DFT results

Crystal	Symmetry	Case	Method	Remark	Result	measured
B3 aluminum phosphide	-	(110) facet, slab thickness = 9.7 Å	HSE06@PBE	-	calculated lowest direct band-gap energy E_dir 2.025 eV	bulk AlP (zincblende, F-43m): smallest direct gap = 3.62 eV (300 K, excitonic gap, photoluminescence)
ordered WTe₀.₇₅S₁.₂₅	-	two-dimensional (2D) nanosheet	LDA	-	electronic density of states near the Fermi level (within about 0.4 eV) 0.238 states/eV per atom	-
ordered Sn₀.₅Ge₀.₅	F4̄3m, #216	(110) facet, H-terminated 8.8 Å slab	PBE	-	electron affinity 4.00 eV	-
Mn₂Fe₂Co	C2/m, #12	(100) facet, slab thickness = 5.7 Å	MEAM (force field)	-	E_surf 1.83 J/m²	-
ordered Hf₀.₂₅Zr₀.₇₅SnSe₄	-	two-dimensional (2D) nanosheet	PBE	doubtful: it includes the strain energy of another functional's geometry	enthalpy of mixing from the two-dimensional end members HfSnSe₄ and ZrSnSe₄ of the same structure type -0.017 meV atom⁻¹	-
zinc indium selenide	I4̄, #82	ε_biaxial = +0.75%, strain plane (001)	PBEsol	-	cell length a 5.718 Å; c lattice constant 11.41 Å	unstrained ZnIn2Se4 (defect chalcopyrite, I-4): a = 5.711, c = 11.42 Å (298 K)
epsilon-iron monosilicide	-	(001) facet, slab thickness = 4.4 Å	MACE-MPA-0 (machine-learned potential)	-	E_surf 2.07 J/m²	-
Ba₂ZrSnO₆	P4/mmm, #123	Sc replacing Ba (ScBa), 1/6 substitution	PET-OMat-S (machine-learned potential)	-	ΔE_sub 1.04 eV	-
ordered MoS₀.₅Se₁.₅	Pmn2₁, #31	two-dimensional (2D) nanosheet, number of layers: 1	rev-vdW-DF2	doubtful	valence band maximum below the vacuum level 5.83 eV	-
ordered In₀.₅Ga₀.₅S	R3m, #160	two-dimensional (2D) nanosheet, N = 2 layers	rev-vdW-DF2	doubtful	electron affinity 4.67 eV	-
ordered Cd₀.₂₅Hg₀.₇₅I₀.₇₅Br₁.₂₅	Pmm2, #25	neutral Br self-interstitial (Brᵢ), 24-site supercell	PBE+D3(BJ)	-	maximum change in position of a host atom 1.505 Å	-
Co₂PdNi	Pmmm, #47	-	PBEsol	-	ΔHf 0.06 eV atom⁻¹	-
Si₂Ge₃C₇	Cm, #8	-	r²SCAN	-	volume per atom 11.6 Å³/atom	-
IGZO	R3m, #160	Ge replacing Ga (GeGa), 1/4 substitution	PBEsol	-	cell length a 3.332 Å; c lattice constant 25.75 Å; average distance from the dopant site to its 5 nearest neighbors 1.880 Å; relative change in volume per atom 1.163 %	-
Ge3Si3N8	Cc	Ga substituting for Ge (site 1 of 3), 1 in 6	PBEsol	-	cell length a 8.093 Å; lattice parameter b 13.92 Å; c lattice constant 5.746 Å; average distance from the dopant site to its 4 nearest neighbors 1.891 Å; relative change in volume per atom 0.839 %	-
HfTaTe₄	P2/m, #10	two-dimensional (2D) nanosheet, number of layers: 1	rev-vdW-DF2	-	electron work function 4.63 eV	-